At the transition-state theory on optB88-vdW//r2SCAN+rVV10 level, the reaction iPrOH → OiPr* + H* (by O-H scission; iPrOH = isopropanol) on amorphous Al2O3 with 7.2 OH per nm² (1.11 nm² cell, gas at 10 Pa) (remark: r2SCAN+rVV10 missed its lab check on sticking probabilities; one patch of a glass that a learned potential made; the product can fall back, so it assumes a further step that takes 1 s; the product is barely a minimum; the slab has a lower form; with estimated vibrations) shows a log10 of the net rate per site in s⁻¹, ignoring competing reactions (150 °C) of -6.6, a log10 of the net rate per site in s⁻¹, ignoring competing reactions (250 °C) of -7.3, a log10 of the net rate per site in s⁻¹, ignoring competing reactions (350 °C) of -8.3 and a log10 of the net rate per site in s⁻¹, ignoring competing reactions (450 °C) of -9.1.
According to transition-state theory on rev-vdW-DF2//r2SCAN+rVV10, the reaction [C4H9O3P]H* + HfCp(NMe2)3 → [C4H9O3P]Hf(C5H5)(NMe2)2* + HNMe2 (HfCp(NMe2)3 = (cyclopentadienyl)tris(dimethylamido)hafnium) at a full inhibitor layer of butylphosphonic acid (bound by BuPO3H2 + OH* → PC4H10O3* + H2O; 3.4 per nm²) on amorphous SiO2 film surface with an areal OH density of 4.1/nm² (in-plane cell area 1.45 nm², pressure of the gas 10 Pa) (remark: not checked against measurements; from a constrained structure, not a true saddle; one patch of a glass that a learned potential made; the slab has a lower form; the top may be a constrained point on the way into the layer; with estimated vibrations) has a log10 of the net rate per site in s⁻¹, ignoring competing reactions (150 °C) of -5.7, a log10 of the net rate per site in s⁻¹, ignoring competing reactions (250 °C) of -5.6 and a log10 of the net rate per site in s⁻¹, ignoring competing reactions (350 °C) of -5.5.
According to transition-state theory on r2SCAN+rVV10, the reaction [C4H9S]* + Mo(cht)(CO)3 → [C4H9S]Mo(cht)(CO)2* + CO (Mo(cht)(CO)3 = tricarbonyl(cycloheptatriene)molybdenum) at a full inhibitor layer of butanethiol (bound by BuSH → C4H9S* + ½ H2; 5.9 per nm²), less one molecule per cell, on pristine Mo(110) (in-plane cell area 1.54 nm², pressure of the gas 10 Pa) (remark: not checked against measurements; a structure isn't fully relaxed; from a constrained structure, not a true saddle; the final products' energy is unknown; with estimated vibrations) has a log10 of the net rate per site in s⁻¹, ignoring competing reactions (150 °C) of -51.3, a log10 of the net rate per site in s⁻¹, ignoring competing reactions (250 °C) of -42.2 and a log10 of the net rate per site in s⁻¹, ignoring competing reactions (350 °C) of -36.0.
According to transition-state theory on HSE06-D3(BJ)//r2SCAN+rVV10, the reaction MoF5* + H2 → MoHF4* + HF on amorphous Ta2O5 with 4.7 OH per square nanometre, following O-H* + MoF6 → O-MoF5* + HF (in-plane cell area 1.27 nm², pressure of the gas 10 Pa) (remark: not checked against measurements; a lower path may exist; one patch of a glass that a learned potential made; the precursor's own reaction is doubtful; the slab has a lower form) has a log10 of the net rate per site in s⁻¹, ignoring competing reactions (150 °C) of -14.7, a log10 of the net rate per site in s⁻¹, ignoring competing reactions (250 °C) of -11.5, a log10 of the net rate per site in s⁻¹, ignoring competing reactions (350 °C) of -9.3 and a log10 of the net rate per site in s⁻¹, ignoring competing reactions (450 °C) of -7.8.
At the transition-state theory on optB88-vdW//r2SCAN+rVV10 level, the reaction [C4H10O3P]* + Mo(PhEt)2 → [C4H10O3P]Mo(PhEt)* + PhEt (Mo(PhEt)2 = bis(ethylbenzene)molybdenum) at a full inhibitor layer of butylphosphonic acid (bound by BuPO3H2 → PC4H10O3* + ½ H2; 5.6 per nm²), less one molecule per cell, on bare TiN(100) (1.78 nm² cell, gas at 10 Pa) (remark: not checked against measurements; from a constrained structure, not a true saddle; its electronic state is in doubt; the final products' energy is unknown; with estimated vibrations) shows a log10 of the net rate per site in s⁻¹, ignoring competing reactions (150 °C) of -57.6, a log10 of the net rate per site in s⁻¹, ignoring competing reactions (250 °C) of -47.0 and a log10 of the net rate per site in s⁻¹, ignoring competing reactions (350 °C) of -39.7.
At the transition-state theory on optB88-vdW//r2SCAN+rVV10 level, the reaction HfCp(NMe2)3 → Hf(C5H5)(NMe2)2* + NMe2* (HfCp(NMe2)3 = (cyclopentadienyl)tris(dimethylamido)hafnium) at a full inhibitor layer of CF3COOH (bound by CF3COOH → C2O2F3* + ½ H2; 6.3 per nm²) on pristine Ru(0001) (in-plane cell area 1.57 nm², pressure of the gas 10 Pa) (remark: not checked against measurements; a surface atom is drawn up, over an unknown barrier; from a constrained structure, not a true saddle; its electronic state is in doubt; the adsorbed precursor is ionized, so this holds only at about one per cell; the final products' energy is unknown; the top may be a constrained point on the way into the layer; with estimated vibrations) shows a log10 of the net rate per site in s⁻¹, ignoring competing reactions (150 °C) of -69.2, a log10 of the net rate per site in s⁻¹, ignoring competing reactions (250 °C) of -57.3 and a log10 of the net rate per site in s⁻¹, ignoring competing reactions (350 °C) of -49.2.
According to transition-state theory on rev-vdW-DF2//r2SCAN+rVV10, the reaction C2H5O* → C2H4 + OH* at a full inhibitor layer of ethanol (bound by EtOH + OH* → C2H5O* + H2O; 3.4 per nm²) on a-MoO3 with 4.1 OH/nm² (Mo native oxide model) (surface cell area 1.46 nm²) (remark: r2SCAN+rVV10 missed its lab check on layers' densities and losses; from a constrained structure, not a true saddle; one patch of a glass that a learned potential made; the loss may only thin the layer; with estimated vibrations) has a log10 of the net rate per site in s⁻¹, ignoring competing reactions (150 °C) of -2.9, a log10 of the net rate per site in s⁻¹, ignoring competing reactions (250 °C) of 0.2, a log10 of the net rate per site in s⁻¹, ignoring competing reactions (350 °C) of 2.3 and a log10 of the net rate per site in s⁻¹, ignoring competing reactions (450 °C) of 3.9.
At the transition-state theory on r2SCAN+rVV10 level, the reaction HfCp2Me2 → Hf(C5H5)2Me* + Me* (HfCp2Me2 = bis(cyclopentadienyl)dimethylhafnium) at a full inhibitor layer of bis(dimethylamino)dimethylsilane (bound by SiMe2(NMe2)2 → SiC4H12N* + C2H6N*; 1.3 per nm²), less one molecule per cell, on pristine W(110) (in-plane cell area 1.48 nm², pressure of the gas 10 Pa) (remark: not checked against measurements; the product can fall back, so it assumes a further step that takes 1 s; with estimated vibrations) shows a log10 of the net rate per site in s⁻¹, ignoring competing reactions (150 °C) of -5.3, a log10 of the net rate per site in s⁻¹, ignoring competing reactions (250 °C) of -4.3 and a log10 of the net rate per site in s⁻¹, ignoring competing reactions (350 °C) of -3.7.
At the transition-state theory on ωB97M-V//r2SCAN+rVV10 level, the reaction EtOH → OEt* + H* (by O-H scission; EtOH = ethanol) on hydroxylated ZrO2(-111) in the monoclinic phase, with 4.5 bridging OH/nm² (in-plane cell area 1.33 nm², pressure of the gas 10 Pa) (remark: r2SCAN+rVV10 missed its lab check on sticking probabilities; a lower path may exist; includes a rearrangement of the surface; the product can fall back, so it assumes a further step that takes 1 s; with estimated vibrations) shows a log10 of the net rate per site in s⁻¹, ignoring competing reactions (150 °C) of -4.6, a log10 of the net rate per site in s⁻¹, ignoring competing reactions (250 °C) of -4.1, a log10 of the net rate per site in s⁻¹, ignoring competing reactions (350 °C) of -5.3 and a log10 of the net rate per site in s⁻¹, ignoring competing reactions (450 °C) of -6.2.
At the transition-state theory on ωB97M-V//r2SCAN+rVV10 level, the reaction phenol → OPh* + H* (by O-H scission, opening one of the surface's Si-N bonds) on amorphous Si3N4 surface with 4.3 NH2 nm⁻² and 4.3 NH nm⁻² (in-plane cell area 1.16 nm², pressure of the gas 10 Pa) (remark: r2SCAN+rVV10 missed its lab check on sticking probabilities; its edge-sharing tetrahedra may be unusually reactive; one patch of a glass that a learned potential made; the product can fall back, so it assumes a further step that takes 1 s; the slab has a lower form) shows a log10 of the net rate per site in s⁻¹, ignoring competing reactions (150 °C) of -3.8, a log10 of the net rate per site in s⁻¹, ignoring competing reactions (250 °C) of -3.3, a log10 of the net rate per site in s⁻¹, ignoring competing reactions (350 °C) of -3.0 and a log10 of the net rate per site in s⁻¹, ignoring competing reactions (450 °C) of -3.8.
According to transition-state theory on optB88-vdW//r2SCAN+rVV10, the reaction [C5H7O2]* + Hf(NMe2)4 → NMe2* + [C5H7O2]Hf(NMe2)3* (Hf(NMe2)4 = tetrakis(dimethylamido)hafnium) at a full inhibitor layer of acetylacetone (enol) (bound by Hacac → C5H7O2* + ½ H2; 2.7 per nm²) on bare Co(0001) (1.47 nm² cell, gas at 10 Pa) (remark: not checked against measurements; a higher saddle may lie on the way; an unconfirmed saddle; other bonds change too; the product can fall back, so it assumes a further step that takes 1 s; with estimated vibrations) has a log10 of the net rate per site in s⁻¹, ignoring competing reactions (150 °C) of -26.4, a log10 of the net rate per site in s⁻¹, ignoring competing reactions (250 °C) of -24.9 and a log10 of the net rate per site in s⁻¹, ignoring competing reactions (350 °C) of -23.8.
At the transition-state theory on r2SCAN+rVV10 level, the reaction Ru(EtCp)(dmpd) → Ru(dmpd)* + EtCp* (Ru(EtCp)(dmpd) = (2,4-dimethylpentadienyl)(ethylcyclopentadienyl)ruthenium) on pristine Cu(111) (in-plane cell area 0.88 nm², pressure of the gas 10 Pa) (remark: this method missed its lab check on sticking probabilities; crowded by its periodic images; the product can fall back, so it assumes a further step that takes 1 s; the saddle covers only part of the step; with estimated vibrations) shows a log10 of the net rate per site in s⁻¹, ignoring competing reactions (150 °C) of -3.1, a log10 of the net rate per site in s⁻¹, ignoring competing reactions (250 °C) of -5.0, a log10 of the net rate per site in s⁻¹, ignoring competing reactions (350 °C) of -6.5 and a log10 of the net rate per site in s⁻¹, ignoring competing reactions (450 °C) of -7.6.
At the transition-state theory on ωB97M-V//r2SCAN+rVV10 level, the reaction Si-H* + AsH3 → Si-AsH2* + H2 on Si(100)-2×1:H, with a single H on every dimer atom (in-plane cell area 1.18 nm², pressure of the gas 10 Pa) (remark: r2SCAN+rVV10 missed its lab check on sticking probabilities; with estimated vibrations) shows a log10 of the net rate per site in s⁻¹, ignoring competing reactions (150 °C) of -24.3, a log10 of the net rate per site in s⁻¹, ignoring competing reactions (250 °C) of -19.4, a log10 of the net rate per site in s⁻¹, ignoring competing reactions (350 °C) of -16.0 and a log10 of the net rate per site in s⁻¹, ignoring competing reactions (450 °C) of -13.5.
According to transition-state theory on r2SCAN+rVV10, the reaction O-H* + Ru(EtCp)2 → O-Ru(EtCp)* + EtCpH (Ru(EtCp)2 = bis(ethylcyclopentadienyl)ruthenium) at a full inhibitor layer of acetic acid (bound by AcOH + OH* → C2H3O2* + H2O; 6.7 per nm²), less one molecule per cell, on amorphous HfO2 with 6.7 OH per nm² (1.19 nm² cell, gas at 10 Pa) (remark: not checked against measurements; a surface atom is drawn up, over an unknown barrier; an unconfirmed saddle; one patch of a glass that a learned potential made; other bonds change too; with estimated vibrations) has a log10 of the net rate per site in s⁻¹, ignoring competing reactions (150 °C) of -25.5, a log10 of the net rate per site in s⁻¹, ignoring competing reactions (250 °C) of -20.5 and a log10 of the net rate per site in s⁻¹, ignoring competing reactions (350 °C) of -17.4.
At the transition-state theory on rev-vdW-DF2//r2SCAN+rVV10 level, the reaction C4H9S* + H2 → BuSH + H* at a full inhibitor layer of butanethiol (bound by BuSH + OH* → C4H9S* + H2O; 4.1 per nm²) on amorphous WO3 with 4.1 OH per nm² (a model of tungsten's native oxide) (1.46 nm² cell, gas at 10 Pa) (remark: r2SCAN+rVV10 missed its lab check on layers' densities and losses; one patch of a glass that a learned potential made; the loss may only thin the layer) shows a log10 of the net rate per site in s⁻¹, ignoring competing reactions (150 °C) of -15.0, a log10 of the net rate per site in s⁻¹, ignoring competing reactions (250 °C) of -11.7, a log10 of the net rate per site in s⁻¹, ignoring competing reactions (350 °C) of -9.4 and a log10 of the net rate per site in s⁻¹, ignoring competing reactions (450 °C) of -7.8.
According to transition-state theory on optB88-vdW//r2SCAN+rVV10, the reaction O-H* + RuO4 → O-RuO3(OH)* on native-oxide model for ruthenium consisting of a disordered RuO2 layer on Ru(0001) with 3.8 OH per square nanometre (in-plane cell area 1.57 nm², pressure of the gas 10 Pa) (remark: r2SCAN+rVV10 missed its lab check on sticking probabilities; a structure isn't fully relaxed; includes a rearrangement of the surface; its electronic state is in doubt; one patch of a glass that a learned potential made; other bonds change too; the product can fall back, so it assumes a further step that takes 1 s) has a log10 of the net rate per site in s⁻¹, ignoring competing reactions (150 °C) of 4.0, a log10 of the net rate per site in s⁻¹, ignoring competing reactions (250 °C) of 3.4, a log10 of the net rate per site in s⁻¹, ignoring competing reactions (350 °C) of 2.5 and a log10 of the net rate per site in s⁻¹, ignoring competing reactions (450 °C) of 0.5.
At the transition-state theory on optB88-vdW//r2SCAN+rVV10 level, the reaction [C2H3O2]* + Hf(NMe2)4 → NMe2* + [C2H3O2]Hf(NMe2)3* (Hf(NMe2)4 = tetrakis(dimethylamido)hafnium) at a full inhibitor layer of acetic acid (bound by AcOH + OH* → C2H3O2* + H2O; 4.1 per nm²), less one molecule per cell, on amorphous TiO2 with 4.1 OH per nm² (1.46 nm² cell, gas at 10 Pa) (remark: not checked against measurements; one patch of a glass that a learned potential made; other bonds change too; the product can fall back, so it assumes a further step that takes 1 s; with estimated vibrations) shows a log10 of the net rate per site in s⁻¹, ignoring competing reactions (150 °C) of -1.7, a log10 of the net rate per site in s⁻¹, ignoring competing reactions (250 °C) of -5.0 and a log10 of the net rate per site in s⁻¹, ignoring competing reactions (350 °C) of -7.3.
At the transition-state theory on rev-vdW-DF2//r2SCAN+rVV10 level, the reaction MoO2Cl2 → MoO2Cl* + Cl* at a full inhibitor layer of aniline (bound by aniline → aniline*; 1.8 per nm²), less one molecule per cell, on bare Pt(111) (1.67 nm² cell, gas at 10 Pa) (remark: not checked against measurements; the product can fall back, so it assumes a further step that takes 1 s; with estimated vibrations) shows a log10 of the net rate per site in s⁻¹, ignoring competing reactions (250 °C) of 2.4, a log10 of the net rate per site in s⁻¹, ignoring competing reactions (400 °C) of 0.4 and a log10 of the net rate per site in s⁻¹, ignoring competing reactions (550 °C) of -2.0.